Simulation summary

## the gas-phase reaction Rh(acnac)3 + H2 → RhH(acnac)2 + Hacnac, acnac: 4-methylamino-3-penten-2-onato
transition-state theory on ωB97M-V//PBE0-D3(BJ) results
remark: not checked against measurements; oxidative addition wasn't searched
base-10 logarithm of the per-molecule reaction rate in s⁻¹ at 200 °C and p(co-reactant) = 100 Pa: -15.0
base-10 logarithm of the per-molecule reaction rate in s⁻¹ at 300 °C and p(co-reactant) = 100 Pa: -11.5
base-10 logarithm of the per-molecule reaction rate in s⁻¹ at 400 °C and p(co-reactant) = 100 Pa: -9.1

## gas-phase reaction Hf(OEt)4 + NH3 → Hf(NH2)(OEt)3 + EtOH
transition-state theory on r2SCAN-D4//PBE0-D3(BJ) results
remark: not checked against measurements; the saddle lies below the separated products; the barrier from the reactants' complex may be much higher
base-10 logarithm of the per-molecule reaction rate in s⁻¹ at 200 °C and p(co-reactant) = 100 Pa: -3.2
base-10 logarithm of the per-molecule reaction rate in s⁻¹ at 300 °C and p(co-reactant) = 100 Pa: -2.4
base-10 logarithm of the per-molecule reaction rate in s⁻¹ at 400 °C and p(co-reactant) = 100 Pa: -1.9

## gas-phase reaction SiMe3Cl + H2O → SiMe3(OH) + HCl
transition-state theory on PBE0-D3(BJ) results
remark: not checked against measurements; the barrier from the reactants' complex may be much higher
base-10 logarithm of the per-molecule reaction rate in s⁻¹ at 200 °C and p(co-reactant) = 100 Pa: -8.8
base-10 logarithm of the per-molecule reaction rate in s⁻¹ at 300 °C and p(co-reactant) = 100 Pa: -6.8
base-10 logarithm of the per-molecule reaction rate in s⁻¹ at 400 °C and p(co-reactant) = 100 Pa: -5.4

## gas-phase reaction SiHMe3 + H2O → SiHMe2(OH) + CH4
transition-state theory on ωB97M-V//PBE0-D3(BJ) results
remark: not checked against measurements; the barrier from the reactants' complex may be much higher
base-10 logarithm of the per-molecule reaction rate in s⁻¹ at 200 °C and p(co-reactant) = 100 Pa: -18.3
base-10 logarithm of the per-molecule reaction rate in s⁻¹ at 300 °C and p(co-reactant) = 100 Pa: -14.6
base-10 logarithm of the per-molecule reaction rate in s⁻¹ at 400 °C and p(co-reactant) = 100 Pa: -12.0